Computed values

| compound | symmetry | system | functional | remark | result |
|---|---|---|---|---|---|
| ordered Hf0.5Zr0.5O2 | Pc, no. 7 | Ta-on-Hf substitution, polar orthorhombic phase, Hf and Zr in alternate (001) planes, charge 0, spin 1/2, about C1 symmetry, nucleus: Zr with 7 O at 2.04 to 2.26 Å, 3.46 Å from the atom with the most spin | r²SCAN on HSE06 geometries | not checked against measurements | quadrupole coupling eQVzz/h of ⁹¹Zr 18.6 MHz |
| rearranged form of α-cristobalite SiO2(101) with NH2 | - | recoil ejection of Si(NH2) from the surface, kick along the outward normal to the group Si(NH2) as a whole, which has 3 Si-O bonds to the surface and whose Si lies 2.35 Å below the highest atom, 1.63 nm² cell at 0 K | PBEsol on r²SCAN geometries | not checked against measurements | frozen-atom removal energy (to take neutral Si(NH2) far away with every atom frozen) 15.88 eV |
| cubic HfN | Fm-3m, no. 225 | V_N–C complex, nearest neighbors of C: 6 Hf | r²SCAN | not checked against measurements | binding energy of interstitial C to the vacancy (positive if they attract, without zero-point energy) 6.27 eV; binding energy of interstitial C to the vacancy (positive if they attract, with zero-point energy) 6.27 eV |
| amorphous multicomponent oxide with In, Ga and Zn cations in a mole ratio of 2:1:3 | - | O atom (neighbours Ga at 1.84 Å (which has 4 O), Zn at 2.13 Å (4 O), In at 2.24 Å (5 O), In at 2.57 Å (6 O); 2.79 Å from the defect) at an O vacancy holding one H (charge +1; as H on metal; the missing O was bonded to 1 Ga and 3 Zn; nearest metals Zn at 1.8 Å, Zn at 2.0 Å, Zn at 2.3 Å, Ga at 2.9 Å and Zn at 3.4 Å) | r²SCAN ΔSCF | not checked against measurements; a learned potential made the glass; without the cell's charged background, about 0.2 eV higher per unit of positive charge | core-level O 1s binding-energy shift (relative to its element's mean in the defect-free film) 0.22 eV |
| orthorhombic TiSi2 | Fddd, no. 70 | free-standing (111) slab, 1.24 nm thick,, shortest axis a, longest axis c, slab of 20 atomic planes terminated by Si on both sides, cut 0.28 Å above the next Si plane, top face carrying an ordered H layer at 4.4 atoms nm⁻² | PBEsol on rescaled r²SCAN geometries | not checked against measurements; for the clean film: partly reconstructed from the ideal cut | adsorption energy per H atom (against ½ H2, negative if bound, without zero-point energy) -0.36 eV |
| monoclinic Ga2O3 | - | complex formed by a Zn-on-Ga substitution and a Fe-on-Ga substitution, charge -1, spin 5/2, on the Ga site with 4 O at a mean 1.84 Å and the Ga site with 6 O at a mean 2.00 Å, about C1 symmetry, nucleus: Fe with 6 O at 1.88 to 2.17 Å, part of the defect and with the most spin | r²SCAN on HSE06 geometries | - | net spin on the atom (in its Voronoi cell) 4.173 electrons |
| a Ge dangling bond (backed by three Ge) with added F near the interface of nitrided GeO2 on Ge(001) | - | 0.9 Å into the Ge from interface 2 | HSE | one site in one model; one charge is only metastable; a lower structure may be missing; this method missed its lab check | transition level above valence band of Ge (0/-2) 1.63 eV |
| adsorbate-free monoclinic HfO2(-111) | - | one impact of a neutral 25 eV N atom, 0° off-normal, 0 K slab, initial line of flight 0.80 Å from O (z = 1.2 Å) and 1.59 Å from Hf (z = 1.2 Å), depth z positive into the slab from the outermost host atom | r²SCAN molecular dynamics | the total energy wasn't well conserved; one trajectory, not a mean | gain in potential energy (at 0.5 fs) -0.03 eV; gain in potential energy (at 3.9 fs) -0.07 eV; gain in potential energy (at 7.3 fs) -0.06 eV; gain in potential energy (at 10.7 fs) 0.49 eV; gain in potential energy (at 14.1 fs) 0.78 eV; gain in potential energy (at 18.1 fs) 8.26 eV |
| gaseous SiH2Me2 | - | name: dimethylsilane | binary-encounter-Bethe (BEB) theory on G0W0 levels//ωB97X-D3(BJ) | not checked against measurements | electron-impact ionization rate coefficient (Maxwellian electrons, kT = 2 eV) 1.7e-16 m³/s; electron-impact ionization rate coefficient (Maxwellian electrons, kT = 3 eV) 1.8e-15 m³/s; electron-impact ionization rate coefficient (Maxwellian electrons, kT = 5 eV) 1.3e-14 m³/s; electron-impact ionization rate coefficient (Maxwellian electrons, kT = 10 eV) 7.4e-14 m³/s |
| monoclinic (P21/c) ZrO2 with Nd on 6.25% of the cation sites and compensating vacancies on 1.56% of the O sites | - | clamped to the polar phase's (111) plane at +2% biaxial strain, in its own lowest orientation, one quasi-random Zr30Nd2O63 cell | r²SCAN+rVV10 | - | effective coordination number of Nd 6.2; mean bond length of Nd 2.332 Å; effective coordination number of Zr 6.6; mean bond length of Zr 2.140 Å; effective coordination number of O 3.3; mean bond length of O 2.143 Å |
| amorphous Ga-Zn oxide (Ga:Zn = 1:2) | - | Ga atom (bonded to 4 O; 2.57 Å from the defect) at an O vacancy holding two H (charge +2; as one H on metal and a hydroxyl; the missing O was bonded to 1 Ga and 3 Zn; nearest metals Ga at 1.7 Å, Zn at 2.3 Å, Zn at 2.8 Å, Zn at 3.0 Å and Zn at 3.4 Å) | LAK on r²SCAN geometries | such values missed their lab check; a learned potential made the glass | quadrupole coupling C_Q of ⁷¹Ga 31.8 MHz |
| diamond cubic Si | Fd-3m | S on Si's site next to Te on Si's site, net spin 1 μB at charge +1 and 0 μB at charge 0 | r²SCAN | depends on the cell's size; such values missed their lab check | emission width at 0 K (electron capture at charge +1) 0.03 eV; emission width at 0 K (hole capture at charge 0) 0.03 eV |